Computed values

formula & system & method & remark & log10 of net reaction events per site per second at 150 °C, disregarding competing reactions & log10 of net reaction events per site per second at 250 °C, disregarding competing reactions & log10 of net reaction events per site per second at 350 °C, disregarding competing reactions & log10 of net reaction events per site per second at 450 °C, disregarding competing reactions \\
\hline
a-SiO₂ slab with 4.1 surface OH per nm² & reaction butanal → C4H8O* (in which the surface's O-Si bond parts), 1.45 nm² cell, gas at 10 Pa & transition-state theory on rev-vdW-DF2//r2SCAN+rVV10 & this method missed its lab check on sticking probabilities; one patch of a glass that a learned potential made; the slab has a lower form; with estimated vibrations & -11.8 & -9.8 & -8.5 & -7.6 \\